Computed values

a-HfO2 with 6.7 F/nm², reaction F* + Hf(NMe2)4 → NMe2* + HfF(NMe2)3 (Hf(NMe2)4 = tetrakis(dimethylamido)hafnium), 1.19 nm² supercell, gas pressure 10 Pa | transition-state theory on r2SCAN+rVV10 (remark: this method missed its lab check on sticking probabilities; crowded by its periodic images; one patch of a glass that a learned potential made; the product can fall back, so it assumes a further step that takes 1 s; the slab has a lower form) | log₁₀ of the net reaction rate per surface site (s⁻¹) at 150 °C, side reactions ignored: -3.5 | log₁₀ of the net reaction rate per surface site (s⁻¹) at 250 °C, side reactions ignored: -1.8 | log₁₀ of the net reaction rate per surface site (s⁻¹) at 350 °C, side reactions ignored: 2.0 | log₁₀ of the net reaction rate per surface site (s⁻¹) at 450 °C, side reactions ignored: 3.9
amorphous SiO2 with 4.1 OH per nm², reaction C10H23OSi* + H* → C10H24OSi at a full inhibitor layer of (dimethylamino)dimethyl(octyl)silane (bound by SiMe2(nOct)(NMe2) + H* → SiC10H23* + C2H7N; 2.8 per nm²), 1.45 nm² cell | transition-state theory on rev-vdW-DF2//r2SCAN+rVV10 (remark: r2SCAN+rVV10 missed its lab check on layers' densities and losses; a higher saddle may lie on the way; an unconfirmed saddle; one patch of a glass that a learned potential made; the loss may only thin the layer; the slab has a lower form; with estimated vibrations) | log₁₀ of the net reaction rate per surface site (s⁻¹) at 150 °C, side reactions ignored: -12.3 | log₁₀ of the net reaction rate per surface site (s⁻¹) at 250 °C, side reactions ignored: -6.0 | log₁₀ of the net reaction rate per surface site (s⁻¹) at 350 °C, side reactions ignored: -1.8 | log₁₀ of the net reaction rate per surface site (s⁻¹) at 450 °C, side reactions ignored: 1.1
clean (100)-oriented TiN surface, reaction Ru(EtCp)2 → C14H17Ru* + H* (by C-H scission, on the surface's metal atoms; Ru(EtCp)2 = bis(ethylcyclopentadienyl)ruthenium) at a full inhibitor layer of 2,2,6,6-tetramethyl-3,5-heptanedione (enol) (bound by Hthd → C11H19O2* + ½ H2; 1.7 per nm²), less one molecule per cell,, 1.78 nm² supercell, gas pressure 10 Pa | transition-state theory on r2SCAN+rVV10 (remark: not checked against measurements; a higher saddle may lie on the way; assumes that the H is carried off; no saddle was found; other bonds change too; the products lie above the transition state; with estimated vibrations) | log₁₀ of the net reaction rate per surface site (s⁻¹) at 150 °C, side reactions ignored: 1.9 | log₁₀ of the net reaction rate per surface site (s⁻¹) at 250 °C, side reactions ignored: 2.3 | log₁₀ of the net reaction rate per surface site (s⁻¹) at 350 °C, side reactions ignored: 1.9
β-Si3N4(0001) with 6.0 OH and 6.0 NH per nm², carrying the product of O-H* + Mo(MeCp)(CO)2(NO) → O-Mo(CO)2(NO)* + MeCpH, reaction Mo(CO)2(NO)* + H2 → MoH(CO)2(NO)* + H* (with that H on an atom that held the fragment), 1.50 nm² cell, gas at 10 Pa | transition-state theory on optB88-vdW//r2SCAN+rVV10 (remark: not checked against measurements; the precursor's own reaction is doubtful; the product can fall back, so it assumes a further step that takes 1 s; the slab has a lower form; with estimated vibrations) | log₁₀ of the net reaction rate per surface site (s⁻¹) at 150 °C, side reactions ignored: -19.5 | log₁₀ of the net reaction rate per surface site (s⁻¹) at 250 °C, side reactions ignored: -17.7 | log₁₀ of the net reaction rate per surface site (s⁻¹) at 350 °C, side reactions ignored: -16.5 | log₁₀ of the net reaction rate per surface site (s⁻¹) at 450 °C, side reactions ignored: -15.7
Cu2O(100) with bridging OH at an areal density of 5.6/nm², standing in for copper's native oxide, reaction Ru(EtCp)2 → C14H17Ru* + H* (by C-H scission, and then H2O leaves to the gas; Ru(EtCp)2 = bis(ethylcyclopentadienyl)ruthenium) at a full inhibitor layer of 3-hexyne (bound by hexyne + H* → C6H11*; 2.8 per nm²), 1.43 nm² supercell, gas pressure 10 Pa | transition-state theory on r2SCAN+rVV10 (remark: not checked against measurements; from a constrained structure, not a true saddle; the highest top is that of the by-product's leaving; with estimated vibrations) | log₁₀ of the net reaction rate per surface site (s⁻¹) at 150 °C, side reactions ignored: -21.0 | log₁₀ of the net reaction rate per surface site (s⁻¹) at 250 °C, side reactions ignored: -17.0 | log₁₀ of the net reaction rate per surface site (s⁻¹) at 350 °C, side reactions ignored: -14.3
bare (110) face of tungsten, reaction MoF6 → MoF5* + F* at a full inhibitor layer of butanal (bound by butanal → C4H7O* + ½ H2; 4.0 per nm²), 1.48 nm² supercell, gas pressure 10 Pa | transition-state theory on r2SCAN+rVV10 (remark: not checked against measurements; from a constrained structure, not a true saddle; the adsorbed precursor is ionized, so this holds only at about one per cell; the product can fall back, so it assumes a further step that takes 1 s; the top may be a constrained point on the way into the layer; with estimated vibrations) | log₁₀ of the net reaction rate per surface site (s⁻¹) at 250 °C, side reactions ignored: 3.3 | log₁₀ of the net reaction rate per surface site (s⁻¹) at 400 °C, side reactions ignored: -0.2 | log₁₀ of the net reaction rate per surface site (s⁻¹) at 550 °C, side reactions ignored: -2.5
bare (111) face of copper, reaction [C4H9S]* + RuCpEt(CO)2 → Et* + [C4H9S]Ru(C5H5)(CO)2 (RuCpEt(CO)2 = dicarbonyl(cyclopentadienyl)(ethyl)ruthenium) at a full inhibitor layer of butanethiol (bound by BuSH → C4H9S* + ½ H2; 6.1 per nm²), 1.48 nm² supercell, gas pressure 10 Pa | transition-state theory on r2SCAN+rVV10 (remark: not checked against measurements; a surface atom is drawn up, over an unknown barrier; an inhibitor lifts off the surface, over an unknown barrier; from a constrained structure, not a true saddle; the final products' energy is unknown; with estimated vibrations) | log₁₀ of the net reaction rate per surface site (s⁻¹) at 150 °C, side reactions ignored: -61.2 | log₁₀ of the net reaction rate per surface site (s⁻¹) at 250 °C, side reactions ignored: -49.8 | log₁₀ of the net reaction rate per surface site (s⁻¹) at 350 °C, side reactions ignored: -42.1
bare (0001) face of ruthenium, reaction C6H18NSi2* → CH2* + C5H16NSi2* at a full inhibitor layer of hexamethyldisilazane (bound by SiMe3(NHSiMe3) → Si2C6H18N* + ½ H2; 1.9 per nm²), A = 1.57 nm² per cell | transition-state theory on rev-vdW-DF2//r2SCAN+rVV10 (remark: r2SCAN+rVV10 missed its lab check on layers' densities and losses; faster ways of decomposing weren't searched; the product can fall back, so it assumes a further step that takes 1 s; the products may lie far above their lowest places; with estimated vibrations) | log₁₀ of the net reaction rate per surface site (s⁻¹) at 150 °C, side reactions ignored: 4.8 | log₁₀ of the net reaction rate per surface site (s⁻¹) at 250 °C, side reactions ignored: 3.8 | log₁₀ of the net reaction rate per surface site (s⁻¹) at 350 °C, side reactions ignored: 3.1 | log₁₀ of the net reaction rate per surface site (s⁻¹) at 450 °C, side reactions ignored: 2.6
bare a-Al2O3, reaction Ru(tmm)(CO)3 → Ru(tmm)(CO)2* + CO (Ru(tmm)(CO)3 = tricarbonyl(trimethylenemethane)ruthenium) at a full inhibitor layer of aniline (bound by aniline → C6H6N* + H*; 2.7 per nm²), less one molecule per cell,, 1.11 nm² supercell, gas pressure 10 Pa | transition-state theory on ωB97M-V//r2SCAN+rVV10 (remark: not checked against measurements; an unconfirmed saddle; one patch of a glass that a learned potential made; with estimated vibrations) | log₁₀ of the net reaction rate per surface site (s⁻¹) at 150 °C, side reactions ignored: -10.0 | log₁₀ of the net reaction rate per surface site (s⁻¹) at 250 °C, side reactions ignored: -8.0 | log₁₀ of the net reaction rate per surface site (s⁻¹) at 350 °C, side reactions ignored: -6.6
OH-terminated wurtzite ZnO(0001) with a bridging hydroxyl density of 5.6 nm⁻², reaction O-H* + Ru(dmbd)(CO)3 → O-Ru(CO)3(dmbd·H)* (Ru(dmbd)(CO)3 = tricarbonyl(2,3-dimethylbutadiene)ruthenium), 1.08 nm² supercell, gas pressure 10 Pa | transition-state theory on optB88-vdW//r2SCAN+rVV10 (remark: r2SCAN+rVV10 missed its lab check on sticking probabilities; a lower path may exist; a lower, reacted state exists; the polar slab has an unscreened field; the product can fall back, so it assumes a further step that takes 1 s; with estimated vibrations) | log₁₀ of the net reaction rate per surface site (s⁻¹) at 150 °C, side reactions ignored: -11.3 | log₁₀ of the net reaction rate per surface site (s⁻¹) at 250 °C, side reactions ignored: -9.6 | log₁₀ of the net reaction rate per surface site (s⁻¹) at 350 °C, side reactions ignored: -9.2 | log₁₀ of the net reaction rate per surface site (s⁻¹) at 450 °C, side reactions ignored: -10.2